Calculated properties

| crystal | space group | system | method | work function φ [eV] | experiment |
|---|---|---|---|---|---|
| Lu₂AcCu₃Si₃ | #187 | (0001) slab | DFT-r2SCAN | 2.22 | - |
| BaPt₃ | #166 | (101̄4) slab | DFT-r2SCAN | 3.89 | - |
| Rh₃B₂Bi | #187 | (0001) slab | r2SCAN+rVV10 | 4.43 | - |
| Ni₂Be | #139 | (101) slab, treated as non-magnetic | DFT-PBE | 4.63 | - |
| gamma-ZrH | P42/mmc | (112) surface | r2SCAN+rVV10 | 3.02 | - |
| Ir₂SiB₂ | #139 | (101) slab | DFT-PBE | 5.07 | - |
| CsCl-type ThTe | - | (100) slab | r2SCAN+rVV10 | 4.44 | - |
| Pt₅In₁₂ | #65 | (010) slab | DFT-PBE | 3.71 | - |
| Th2PaSbO5 | P4/nmm | (001) surface | r2SCAN+rVV10 | 5.34 | - |
| La₄NiN | #12 | (100) slab, treated as non-magnetic | DFT-r2SCAN | 2.60 | - |
| MgBH | #166 | (0001) slab | DFT-r2SCAN | 4.54 | - |
| PdCu₃ | #225 | (110) slab | DFT-PBE | 4.75 | - |
| Sn₄As₃ | #166 | (0001) slab | r2SCAN+rVV10 | 4.64 | - |
| YRuAl | #63 | (110) slab | DFT-r2SCAN | 2.91 | - |
| CsSrPd₃Sb₃ | #12 | (001) slab | r2SCAN+rVV10 | 1.53 | - |
| Ba₃ScPo₂Se₃ | #193 | (213̄0) slab | r2SCAN+rVV10 | 2.15 | - |
| NiRhP | #129 | (100) slab, treated as non-magnetic | r2SCAN+rVV10 | 5.07 | - |
| Ba₂NiP | #63 | (100) slab, treated as non-magnetic | DFT-r2SCAN | 2.86 | - |
| ZrCuAu2 | Fm-3m | (110) surface | DFT-r2SCAN | 4.28 | - |
| Ca6InAsO2 | Fm-3m | (110) surface | DFT-r2SCAN | 2.32 | - |
| Be | Im-3m | (211) surface | DFT-r2SCAN | 4.69 | Be (P63/mmc): work function 5.08 eV |
| Ta₃Be₂ | #127 | (201) slab | DFT-r2SCAN | 4.74 | - |
| BaCu2Ga | R-3m | (0001) surface | DFT-PBE | 1.93 | - |
| Ca₂Y₃Au₄ | #139 | (001) slab | r2SCAN+rVV10 | 3.24 | - |
| KAu₃Sn₃ | #59 | (012) slab | DFT-r2SCAN | 4.00 | - |
| YPd₂Si | #62 | (201) slab | DFT-r2SCAN | 3.88 | - |
| ThGeS | #129 | (001) slab | DFT-r2SCAN | 3.75 | - |
| Ir₂AlSi | #139 | (001) slab | DFT-r2SCAN | 4.14 | - |
| ThV₂Si₂ | #139 | (001) slab | DFT-r2SCAN | 2.75 | - |
| USi₃ | #221 | (110) slab | DFT-r2SCAN | 4.12 | - |
| MgMo₆S₈ | #148 | (011̄2) slab | DFT-r2SCAN | 5.40 | - |
| Ba₃Ir₂Ga₂ | #12 | (100) slab | DFT-r2SCAN | 2.12 | - |